DFT results

N8 Y3 Zr5 (No. 166), neutral Vac_N center
functional: DFT-r2SCAN
change in net magnetic moment per vacancy: 0.00 μB

Pt2 Sb2 Sn1 Te1 (No. 4), neutral Vac_Sb center
functional: DFT-r2SCAN
change in net magnetic moment per vacancy: 0.00 μB

Al2 Sc1 Zn1 (No. 123), neutral Vac_Sc center
functional: DFT-r2SCAN
change in net magnetic moment per vacancy: 0.00 μB

In1 N1 Sr1 (No. 129), neutral Vac_N center
functional: DFT-r2SCAN
change in net magnetic moment per vacancy: 0.00 μB